According to r2SCAN, an O atom (bonded to 1 In and 3 Zn; 3.23 Å from the defect) at interstitial H (charge -1; as H on metal; nearest metals Zn at 1.6 Å, In at 1.9 Å, Zn at 2.1 Å, Zn at 2.6 Å and Zn at 3.2 Å) in amorphous ternary oxide containing indium and zinc in a mole ratio of 1 to 2 (remark: such values missed their lab check; a learned potential made the glass; usually not the lowest form at this charge; the sign means little, as η is near 1) has a ¹⁷O C_Q of -1.83 MHz and an EFG asymmetry parameter η of 0.95. According to r2SCAN, an O atom (bonded to 1 In, 1 Ga and 1 Zn; 3.08 Å from the defect) at interstitial H (charge -1; as H on metal; nearest metals Zn at 1.8 Å, In at 1.9 Å, Ga at 2.6 Å, Ga at 3.0 Å and In at 3.0 Å) in amorphous In-Ga-Zn-O (In:Ga:Zn = 3:2:1) (remark: such values missed their lab check; a learned potential made the glass; usually not the lowest form at this charge) has a ¹⁷O C_Q of -3.37 MHz and an EFG asymmetry parameter η of 0.69. According to r2SCAN, an O atom (bonded to 2 In and 2 Ga; 3.61 Å from the defect) at an O vacancy with one H 3.5 Å away (charge -1; as H on metal; the missing O was bonded to 3 In and 1 Ga; the metals nearest to the vacant site are In at 1.6 Å, In at 1.8 Å, In at 2.2 Å, Zn at 3.5 Å and Ga at 3.6 Å) in amorphous form of InGaZnO4 (remark: such values missed their lab check; a learned potential made the glass; metals trap two of the electrons, and in HSE06 such forms are almost never as stable as charge +1; the sign means little, as η is near 1) has a ¹⁷O C_Q of 1.34 MHz and an EFG asymmetry parameter η of 0.93. According to LAK on r2SCAN geometries, an O atom (bonded to 1 Ga and 2 Zn; 2.59 Å from the defect) at an O vacancy holding one H (charge -1; as H on metal; the missing O was bonded to 1 In and 2 Ga; nearest metals Ga at 1.7 Å, In at 1.8 Å, Ga at 2.1 Å, Ga at 3.0 Å and Ga at 3.5 Å) in amorphous In-Ga-Zn oxide (In:Ga:Zn = 2:3:1) (remark: such values missed their lab check; a learned potential made the glass; the structure isn't a minimum in HSE06; metals trap two of the electrons, and in HSE06 such forms are almost never as stable as charge +1; includes a lasting rearrangement of the glass) has a ¹⁷O C_Q of 3.98 MHz. At the r2SCAN level, an O atom (bonded to 4 In; 2.81 Å from the defect) at interstitial H (charge +1; as a hydroxyl; nearest metals In at 2.5 Å, In at 2.6 Å, Ga at 2.6 Å, In at 3.0 Å and In at 3.3 Å) in amorphous In-Ga oxide (In:Ga = 2:1) (remark: such values missed their lab check; a learned potential made the glass) shows a ¹⁷O C_Q of 2.31 MHz and an EFG asymmetry parameter η of 0.81. According to LAK on r2SCAN geometries, an O atom (bonded to 3 Ga; to 1 In and 3 Ga without the defect; 2.50 Å from the defect) at an O vacancy holding one H (charge -1; as H on metal; the missing O was bonded to 3 Ga; nearest metals Ga at 1.9 Å, Ga at 2.1 Å, Ga at 2.4 Å, Ga at 2.7 Å and Ga at 3.4 Å) in amorphous ternary oxide containing indium and gallium in a mole ratio of 1 to 2 (remark: such values missed their lab check; a learned potential made the glass; it may ionize in a larger cell; metals trap two of the electrons, and in HSE06 such forms are almost never as stable as charge +1) has a ¹⁷O C_Q of -3.72 MHz. According to r2SCAN, an O atom (bonded to 1 In and 3 Zn; 3.43 Å from the defect) at interstitial H (charge -1; as H on metal; nearest metals In at 2.0 Å, In at 2.1 Å, In at 2.8 Å, In at 3.0 Å and Zn at 3.0 Å) in amorphous ternary oxide containing indium and zinc in a mole ratio of 2 to 1 (remark: such values missed their lab check; a learned potential made the glass; usually not the lowest form at this charge; includes a lasting rearrangement of the glass) has a ¹⁷O C_Q of 2.47 MHz and an EFG asymmetry parameter η of 0.78. At the HSE06 on r2SCAN geometries level, an O atom (bonded to 2 In and 1 Ga; 2.63 Å from the defect) at interstitial H (charge -1; as H on metal; nearest metals Ga at 1.7 Å, In at 1.8 Å, Ga at 2.3 Å, In at 2.8 Å and Ga at 3.6 Å) in amorphous ternary oxide containing indium and gallium in a mole ratio of 1 to 5 (remark: such values missed their lab check; a learned potential made the glass; usually not the lowest form at this charge) shows a ¹⁷O C_Q of 4.48 MHz. At the HSE06 on r2SCAN geometries level, an O atom (bonded to 1 Ga and 2 Zn; 3.72 Å from the defect) at interstitial H (charge -1; as a hydroxyl; nearest metals Zn at 2.3 Å, Zn at 2.5 Å, Zn at 2.6 Å, Zn at 2.6 Å and Ga at 2.8 Å) in amorphous ternary oxide containing gallium and zinc in a mole ratio of 1 to 1 (remark: such values missed their lab check; a learned potential made the glass; metals trap two of the electrons) shows a ¹⁷O C_Q of 4.67 MHz. According to LAK on r2SCAN geometries, an O atom (bonded to 1 In, 1 Ga and 1 Zn; 2.97 Å from the defect) at an O vacancy (charge +2; the missing O was bonded to 1 In, 1 Ga and 2 Zn; nearest metals Zn at 2.6 Å, In at 2.6 Å, Ga at 2.7 Å, Zn at 2.8 Å and Ga at 3.2 Å) in amorphous In-Ga-Zn-O (In:Ga:Zn = 1:1:4) (remark: such values missed their lab check; a learned potential made the glass) has a ¹⁷O C_Q of 4.18 MHz. At the r2SCAN level, an O atom (bonded to 2 In and 2 Zn; 2.86 Å from the defect) at an O vacancy (charge 0; the missing O was bonded to 2 In and 2 Zn; nearest metals In at 1.4 Å, Zn at 1.7 Å, In at 2.6 Å, Zn at 2.7 Å and Zn at 3.0 Å) in amorphous ternary oxide containing indium and zinc in a mole ratio of 1 to 1 (remark: such values missed their lab check; a learned potential made the glass; it may ionize in a larger cell) shows a ¹⁷O C_Q of -1.78 MHz and an EFG asymmetry parameter η of 0.69. According to HSE06 on r2SCAN geometries, an O atom (bonded to 2 Ga and 1 Zn; 3.40 Å from the defect) at interstitial H (charge -1; as a hydroxyl; nearest metals Ga at 2.3 Å, Zn at 2.4 Å, Zn at 2.6 Å, Zn at 2.7 Å and Zn at 3.0 Å) in amorphous ternary oxide containing gallium and zinc in a mole ratio of 1 to 2 (remark: such values missed their lab check; a learned potential made the glass; metals trap two of the electrons, and in HSE06 such forms are almost never as stable as charge +1; includes a lasting rearrangement of the glass) has a ¹⁷O C_Q of -4.39 MHz. According to LAK on r2SCAN geometries, an O atom (bonded to 2 Ga and 2 Zn at 1.93 to 2.01 Å) in amorphous Ga-Zn oxide (Ga:Zn = 2:1) (defect-free, quenched sample 4) (remark: such values missed their lab check; a learned potential made the glass) has a ¹⁷O C_Q of 2.64 MHz. At the HSE06 on r2SCAN geometries level, an O atom (bonded to 3 Ga; 2.77 Å from the defect) at an O vacancy with one H 2.1 Å away (charge -1; as H on metal; the missing O was bonded to 3 Ga; the metals nearest to the vacant site are Ga at 1.4 Å, Ga at 1.6 Å, Ga at 2.2 Å, Ga at 3.2 Å and Ga at 3.6 Å) in amorphous form of Ga2O3 (remark: such values missed their lab check; a learned potential made the glass; metals trap two of the electrons; the sign means little, as η is near 1) shows a ¹⁷O C_Q of 5.74 MHz. At the LAK on r2SCAN geometries level, an O atom (bonded to 2 In and 1 Ga; 3.53 Å from the defect) at an O vacancy (charge +2; the missing O was bonded to 4 In; nearest metals In at 2.2 Å, In at 2.4 Å, In at 2.7 Å, In at 2.7 Å and In at 3.3 Å) in amorphous In-Ga oxide (In:Ga = 3:1) (remark: such values missed their lab check; a learned potential made the glass; includes a lasting rearrangement of the glass) shows a ¹⁷O C_Q of 5.41 MHz. At the HSE06 on r2SCAN geometries level, an O atom (bonded to 2 Ga and 1 Zn; 3.48 Å from the defect) at an O vacancy holding one H (charge +1; as H on metal; the missing O was bonded to 1 Ga and 3 Zn; nearest metals Zn at 1.7 Å, Zn at 2.1 Å, Ga at 2.7 Å, Zn at 2.7 Å and Ga at 3.5 Å) in amorphous In-Ga-Zn-O (In:Ga:Zn = 1:3:6) (remark: such values missed their lab check; a learned potential made the glass; the sign means little, as η is near 1) shows a ¹⁷O C_Q of 4.68 MHz.